Simulation summary

Q: What does r²SCAN ΔSCF on HSE06 geometries give for a Hf atom (bonded to 5 O at 2.01 to 2.28 Å and 1 Hf at 3.26 Å; 2.1 Å from the defect's centre; 2.5 Å into the amorphous HfO2 from the interface) at an O vacancy (charge 0; 1.1 Å into the amorphous HfO2 from the interface) in a stack of amorphous HfO2/amorphous InGa3Zn2O8 heterostructure (remark: atoms' shifts narrowly missed their lab check; one small model of the interface; the frozen core made Hf's shifts 21% too large in test molecules)?
A: The core-level Hf 4f binding-energy shift (relative to the same atom without the defect) is -0.83 eV.

Task: estimate the harmonic transition-state theory on RPBE//rev-vdW-DF2 result for Ru(tmm)(CO)3* → Ru(CO)3* + tmm* on Ru(10-15) at a precoverage of 11.8 H per nm² (1.69 nm² cell, tmm: trimethylenemethane) (remark: a ligand is bound by another atom than usual; may be too fast, as any rise to the separated fragments isn't counted).
Answer: log10 of the forward rate constant in s⁻¹ (200 °C) 4.8, log10 of the forward rate constant in s⁻¹ (300 °C) 6.3 and log10 of the forward rate constant in s⁻¹ (400 °C) 7.4